Computed values

NiAl (space group Pm-3m), free-standing 1.46 nm diameter [110] nanowire, 58 atoms per repeat, as Al29Ni29 / PBEsol on rescaled r2SCAN geometries (remark: not checked against measurements) / per-atom excess energy E_exc vs. bulk (0 K) 0.469 eV atom⁻¹ / excess energy normalized by the nominal surface area at 0 K 2.34 J m⁻²
Pd2Si (space group P-62m), isolated [2-1-10] wire in vacuum, 0.47 nm in diameter,, 8 atoms per unit cell, composition Pd5Si3 / RPBE on rescaled r2SCAN geometries (remark: not checked against measurements; partly reconstructed from the ideal cut) / energy per atom relative to the bulk crystal at 0 K (excess atoms referenced to diamond-structure Si) 1.010 eV atom⁻¹ / 0 K surface excess energy per nominal area with a diamond-cubic silicon reservoir for off-stoichiometric atoms 1.31 J m⁻²
MoP (space group P-6m2), free-standing (0001) slab, 0.8 nm thick,, 5 atomic planes thick, phosphorus outermost on each side / DFT-r2SCAN (remark: not checked against measurements) / excess energy with respect to bulk at 0 K with black P as the reference for surplus atoms 0.336 eV atom⁻¹ / excess energy normalized to nominal surface area (T = 0 K, μ of extra atoms taken from black P) 1.48 J m⁻²
Os (space group P63/mmc), isolated [2-1-10] wire in vacuum, 0.63 nm in diameter,, periodic cell containing 6 atoms / PBEsol on rescaled r2SCAN geometries (remark: not checked against measurements) / per-atom excess energy E_exc vs. bulk (0 K) 2.234 eV atom⁻¹ / excess energy normalized by the nominal surface area at 0 K 4.01 J m⁻²